Calculated properties

crystal & space group & case & method & result \\
\hline
CaAlSiO4F & C2/c & Ce on Ca's site & r2SCAN with HSE06 band edges & ZPL energy for electron capture by the +2 charge state 5.34 eV; lattice relaxation energy for electron capture by the +2 charge state 1.05 eV; mean phonon energy ħω for electron capture at q = +2 82 meV; HR factor S, lower limit (e⁻ capture, charge state +2) 12.8; classical barrier for nonradiative electron capture in the +2 charge state 4.37 eV; emission peak energy for radiative electron capture in charge state +2 4.29 eV \\
ferroelectric orthorhombic hafnium(IV) oxide & - & substitutional Nb impurity at the Hf site & DFT-HSE06 & 0–0 transition energy for hole capture starting from charge state 0 3.59 eV; relaxation energy E_rel (hole capture, initial charge 0) 0.96 eV; average vibrational quantum for hole capture by a center of charge 0 74 meV; lower bound on the Huang–Rhys factor S for hole capture in charge state 0 13.0; classical nonradiative hole-trapping barrier (defect charge 0 before capture) 1.81 eV; free-to-bound emission peak (radiative hole capture, initial q = 0) 2.63 eV \\